Simulation summary

When HfTiAu (P4/nmm) is calculated with r2SCAN meta-GGA, the plasma frequency ω<sub>p</sub> is 2.90 eV, the RMS Fermi velocity is 3.45 ×10⁵ m/s, the ρ<sub>0λ</sub> product is 21.0 ×10⁻¹⁶ Ω m², the lowest plasma frequency ω<sub>p</sub> is 2.80 eV, the max. plasma freq. is 2.94 eV and the ρ × λ (best axis) is 19.6 ×10⁻¹⁶ Ω m². We ran r2SCAN meta-GGA on hexagonal Ta<sub>4</sub>GeSiC<sub>2</sub> (P-6m2, #187) and found that its plasma frequency ω<sub>p</sub> is 4.61 eV, its RMS Fermi velocity is 6.23 ×10⁵ m/s, its ρ<sub>0λ</sub> product is 15.2 ×10⁻¹⁶ Ω m², its lowest plasma frequency ω<sub>p</sub> is 4.40 eV, its max. plasma freq. is 5.01 eV and its ρ × λ (best axis) is 13.0 ×10⁻¹⁶ Ω m². When EuYTl2 (P4/mmm) is calculated with r2SCAN meta-GGA, the plasma frequency ω<sub>p</sub> is 4.21 eV, the RMS Fermi velocity is 5.63 ×10⁵ m/s, the ρ<sub>0λ</sub> product is 17.0 ×10⁻¹⁶ Ω m², the lowest plasma frequency ω<sub>p</sub> is 3.72 eV, the max. plasma freq. is 4.44 eV and the ρ × λ (best axis) is 15.4 ×10⁻¹⁶ Ω m². We ran r²SCAN+rVV10 on BaNiSb2 (Cmcm) and found that its plasma frequency ω<sub>p</sub> is 3.02 eV, its RMS Fermi velocity is 4.94 ×10⁵ m/s, its ρ<sub>0λ</sub> product is 29.0 ×10⁻¹⁶ Ω m², its lowest plasma frequency ω<sub>p</sub> is 2.08 eV, its max. plasma freq. is 3.54 eV and its ρ × λ (best axis) is 21.3 ×10⁻¹⁶ Ω m².